Computed values

Task: estimate the GGA-PBEsol result for Mg2Zr3O8 (C2/m, no. 12).
Answer: shear modulus (Hill average) 42.67 GPa, Young's modulus (Hill average) 114.8 GPa, Poisson's ratio (Hill average) 0.345, longitudinal speed of sound in a polycrystal 6.339 km/s and transverse speed of sound in a polycrystal 3.086 km/s

Q: What does GGA-PBEsol give for BaSr2O3 (Immm, no. 71)?
A: The formation energy is -2.75 eV per atom.

Q: What does GGA-PBEsol give for RhNiCu2 (Fm-3m, no. 225)?
A: The largest spin moment on one atom is 0.605 μB, the Drude plasma energy (mean over directions) is 4.720 eV and the resistivity times mean free path, ρλ (mean over directions) is 7.457 10⁻¹⁶ Ω m².

Q: What does r²SCAN give for CsScSeTe (R3m)?
A: The lowest optical phonon at the zone centre (negative if imaginary) is 56.05 cm⁻¹, the mean electronic relative permittivity is 6.584 and the long-wavelength refractive index (mean over directions) is 2.566.

Task: estimate the r²SCAN result for Ga3GeCN3 (Pm) (remark: without LO-TO splitting).
Answer: highest zone-center phonon frequency 753 cm⁻¹

Q: What does PET-MAD-S 1.6 (machine-learned potential) give for eta-Hf3N2 (R-3m, no. 166) (P = 4.5 GPa) (remark: without LO-TO splitting)?
A: The highest zone-center phonon frequency is 527 cm⁻¹.

Task: estimate the r²SCAN result for YCoNiB2 (I-4m2).
Answer: volume 11.7 Å³ per atom

Task: estimate the GGA-PBEsol result for RaBaSe2 (R-3m, no. 166) (remark: doubtful: two programs disagree under PBEsol).
Answer: hole mass (harmonic mean over directions) 0.454 m_e